reaction Ru(CH2CHCH2)2(cod)* → Ru(CH2CHCH2)(CH2CCH2)(cod)* + H* on Ru(0001) precovered with 7.5 CO per nm², 1.59 nm² cell, cod: 1,5-cyclooctadiene; harmonic transition-state theory on RPBE//rev-vdW-DF2 (remark: any barrier to entering the layer is left out; may be too fast, as any rise to the separated fragments isn't counted); log10 of the reactive sticking coefficient at 300 °C, neglecting site blocking by the layer: -21.9
the reaction (CH3)2NNH2* → CH3N(CH2)NH2* + H* on Mo(110) precovered with 5.3 Br per nm², 1.12 nm² cell; harmonic transition-state theory on RPBE//rev-vdW-DF2 (remark: any barrier to entering the layer is left out; may be too fast, as any rise to the separated fragments isn't counted); log10 of the reactive sticking coefficient at 300 °C, neglecting site blocking by the layer: -13.9